According to transition-state theory on ωB97M-V//r2SCAN+rVV10, the reaction Ru(tmm)(CO)3 → Ru(tmm)(CO)2* + CO (Ru(tmm)(CO)3 = tricarbonyl(trimethylenemethane)ruthenium) at a full inhibitor layer of (tert-butyl)(dimethylamino)dimethylsilane (bound by SiMe2(tBu)(NMe2) + H* → SiC6H15* + C2H7N; 0.7 per nm²) on methylated amorphous SiO2 (a model of SiOCH), with 2.8 Si-CH3 and 1.4 OH per nm² (1.45 nm² cell, gas at 10 Pa) (remark: not checked against measurements; a spectator ligand has slipped on or left its metal; from a constrained structure, not a true saddle; one patch of a glass that a learned potential made; the constraint may raise the top; the slab may have a lower form; the true top may be higher; with estimated vibrations) has an Arrhenius activation energy of the reaction from the adsorbed state at 250 °C of 2.12 eV, a log k (base 10, k in s⁻¹) for the surface reaction from the adsorbed state at 250 °C of -7.3 and a log10 of the fraction of impinging molecules that react at 250 °C of -20.0.

At the r2SCAN+rVV10 level, the reaction C5H13O2Si* + H* → C3H8 + C2H6O2Si* at a full inhibitor layer of trimethoxy(propyl)silane (bound by Si(nPr)(OMe)3 + H* → SiC5H13O2* + CH4O; 2.0 per nm²) on amorphous WO3 with 4.1 × 10¹⁴ OH/cm² (model of W native oxide) (1.46 nm² supercell) (remark: this method missed its lab check on layers' densities and losses; a structure isn't fully relaxed; one patch of a glass that a learned potential made) shows an energy change of reaction, with the gaseous product released from the surface of 1.78 eV and a desorption energy of the gaseous by-product of 0.04 eV.

According to transition-state theory on optB88-vdW//r2SCAN+rVV10, the reaction SiH(NMe2)3 → Si(NMe2)3* + H* (SiH(NMe2)3 = tris(dimethylamino)silane) at a full inhibitor layer of butanethiol (bound by BuSH → C4H9S* + ½ H2; 6.1 per nm²) on clean (110) surface of tungsten (A = 1.48 nm², P = 10 Pa) (remark: not checked against measurements; from a constrained structure, not a true saddle; the inhibitors move aside, over an unknown barrier; with estimated vibrations) has an Arrhenius activation energy of the reaction from the adsorbed state at 250 °C of 8.41 eV, a log k (base 10, k in s⁻¹) for the surface reaction from the adsorbed state at 250 °C of -70.7 and a log10 of the fraction of impinging molecules that react at 250 °C of -84.0.

According to transition-state theory on optB88-vdW//r2SCAN+rVV10, MoF6 adsorbed on β-Si3N4(0001) terminated with 6.0 Cl/nm² and 6.0 NH/nm² (1.50 nm² supercell) (remark: not checked against measurements) has a log10 k_des (k_des in s⁻¹) for desorption of the intact molecule at 150 °C of 12.9.